Calculated properties

Calculations on a 2D slab of CuSn5O6 with DFT (PBEsol) yield a mean distance to the closest neighbouring atom of 2.101 Å, a distance between the outermost atomic planes of 2.538 Å, a lattice constant a of 3.931 Å, a length of lattice vector b of 10.83 Å and a mean distance between the copper site and the 4 closest atoms of 1.926 Å.
With DFT (PBE), we obtain for FeAl2F9 in P-3m1 (+2% biaxial strain in the (0001) plane, other dimensions held) a mean distance to the closest neighbouring atom of 1.865 Å, a minimum distance from Fe to its nearest neighbors of 1.977 Å and a maximum first-shell bond length around iron of 1.977 Å.
With r2SCAN+D3(BJ), we obtain for monoclinic NbSnS2Se2 in Cm, no. 8 (under +1.8% shear between [010] and [100]) a mean distance to the closest neighbouring atom of 2.523 Å, a minimum distance from Se to its nearest neighbors of 2.602 Å and a maximum first-shell bond length around selenium of 2.781 Å.
With DFT (PBE), we obtain for monoclinic PtNi3Ge2Si2 in Pm, no. 6 ((100) plane strained biaxially by +1.5%, remaining dimensions unchanged) a mean distance to the closest neighbouring atom of 2.380 Å, a minimum distance from Pt to its nearest neighbors of 2.488 Å and a maximum first-shell bond length around platinum of 2.919 Å.
Calculations on monoclinic YNb in Cm, no. 8 (-3% strain along the [100] axis, no transverse cell relaxation) with DFT (PBE) yield a mean distance to the closest neighbouring atom of 2.872 Å, a minimum distance from Nb to its nearest neighbors of 2.604 Å and a maximum first-shell bond length around niobium of 3.336 Å.
With DFT (PBE), we obtain for a 2D slab of ordered GaTe0.5Se0.5 (uniaxial Δa/a0 = +2%, with a the shortest lattice vector) a mean distance to the closest neighbouring atom of 2.536 Å, a distance between the outermost atomic planes of 4.883 Å, a minimum distance from Se to its nearest neighbors of 2.542 Å, a maximum first-shell bond length around selenium of 2.567 Å and an in-plane strain perpendicular to the loading direction of -0.440 %.
Calculations on cubic V4AlTe8 in F-43m, no. 216 (lattice fixed to that of Nb4AlTe8) with DFT (PBE) yield a mean distance to the closest neighbouring atom of 2.678 Å and a mean distance between the vanadium site and the 9 closest atoms of 3.001 Å.
Calculations on rhombohedral SnTe in R-3m, no. 166 (lattice fixed to that of GeTe) with DFT (PBEsol) yield a mean distance to the closest neighbouring atom of 2.970 Å and a mean distance between the tin site and the 6 closest atoms of 2.970 Å.
Calculations on monoclinic NbReGe2Si2 in Cm, no. 8 ((001) plane strained biaxially by +1%, remaining dimensions unchanged) with DFT (PBEsol) yield a mean distance to the closest neighbouring atom of 2.649 Å, a minimum distance from Ge to its nearest neighbors of 2.665 Å and a maximum first-shell bond length around germanium of 2.729 Å.
Calculations on monoclinic HfO2 ((100) plane strained biaxially by +3%, remaining dimensions unchanged) with DFT (PBE) (remark: doubtful) yield a mean distance to the closest neighbouring atom of 2.107 Å, a minimum distance from Hf to its nearest neighbors of 2.079 Å and a maximum first-shell bond length around hafnium of 2.422 Å.
With DFT (PBEsol), we obtain for gray antimony (Sb) (under +2.25% shear between [0001] and [1-100]) a mean distance to the closest neighbouring atom of 2.922 Å, a minimum distance from Sb to its nearest neighbors of 2.922 Å and a maximum first-shell bond length around antimony of 3.362 Å.
Calculations on L11 PdPt in R-3m (+4.5% shear strain between [11-20] and [0001]) with DFT (LDA) yield a mean distance to the closest neighbouring atom of 2.690 Å, a minimum distance from Pd to its nearest neighbors of 2.690 Å and a maximum first-shell bond length around palladium of 2.790 Å.
With DFT (PBEsol), we obtain for rhombohedral Hf2RuNb2N5 in R3m, no. 160 (lattice fixed to that of Hf2ZrNb2N5) a mean distance to the closest neighbouring atom of 2.180 Å and a mean distance between the ruthenium site and the 6 closest atoms of 2.171 Å.
Calculations on tetragonal TeBr2 in P4_2/mnm, no. 136 (lattice fixed to that of TeI2) with r2SCAN+D3(BJ) yield a mean distance to the closest neighbouring atom of 2.807 Å and a mean distance between the bromine site and the 2 closest atoms of 2.807 Å.
With DFT (PBE), we obtain for a 2D slab of TiTe2 a mean distance to the closest neighbouring atom of 2.781 Å, a distance between the outermost atomic planes of 3.490 Å, a lattice constant a of 3.751 Å and a mean distance between the tellurium site and the 3 closest atoms of 2.781 Å.
With DFT (PBEsol), we obtain for orthorhombic AuPb4 in Ccce, no. 68 (under +1.8% shear between [100] and [001]) a mean distance to the closest neighbouring atom of 2.934 Å, a minimum distance from Au to its nearest neighbors of 2.926 Å and a maximum first-shell bond length around gold of 3.009 Å.
Calculations on a sheet of HfTiSe2Te2 (on the lattice of HfZrSe2Te2) with DFT (PBE) yield a mean distance to the closest neighbouring atom of 2.691 Å, a distance between the outermost atomic planes of 3.254 Å and a mean distance between the titanium site and the 6 closest atoms of 2.722 Å.
Calculations on hexagonal close-packed Y ((0001) plane strained biaxially by +2.4%, remaining dimensions unchanged) with DFT (PBEsol) yield a mean distance to the closest neighbouring atom of 3.512 Å, a minimum distance from Y to its nearest neighbors of 3.512 Å and a maximum first-shell bond length around yttrium of 3.679 Å.
Calculations on tetragonal Th3Ge2 in P4/mbm, no. 127 ((001) plane strained biaxially by -2.25%, remaining dimensions unchanged) with DFT (r2SCAN) yield a mean distance to the closest neighbouring atom of 2.897 Å, a minimum distance from Th to its nearest neighbors of 3.055 Å and a maximum first-shell bond length around thorium of 3.548 Å.
Calculations on Nb2CN in P4/nmm (-2.4% uniaxial strain along [001], other dimensions held) with DFT (r2SCAN) yield a mean distance to the closest neighbouring atom of 2.168 Å, a minimum distance from N to its nearest neighbors of 2.197 Å and a maximum first-shell bond length around nitrogen of 2.219 Å.
Calculations on monoclinic Ag3Cu9Sn4 in Pm, no. 6 (+4.5% strain along the [001] axis, no transverse cell relaxation) with DFT (PBE) yield a mean distance to the closest neighbouring atom of 2.700 Å, a minimum distance from Sn to its nearest neighbors of 2.718 Å and a maximum first-shell bond length around tin of 3.196 Å.
With DFT (PBEsol), we obtain for orthorhombic CoGe2 in Cmce, no. 64 ((001) plane strained biaxially by +1%, remaining dimensions unchanged) a mean distance to the closest neighbouring atom of 2.456 Å, a minimum distance from Co to its nearest neighbors of 2.455 Å and a maximum first-shell bond length around cobalt of 2.530 Å.
Calculations on trigonal Co3Ni5Ge2Si2 in P3m1, no. 156 (lattice fixed to that of Pt3Ni5Ge2Si2) with DFT (PBEsol) yield a mean distance to the closest neighbouring atom of 2.371 Å and an average distance from the Co site to its first coordination shell of 2.644 Å.
With DFT (PBEsol), we obtain for orthorhombic TiSi3O8 in Cmmm, no. 65 (lattice fixed to that of SnSi3O8) a mean distance to the closest neighbouring atom of 1.820 Å and a mean distance between the titanium site and the 6 closest atoms of 1.952 Å.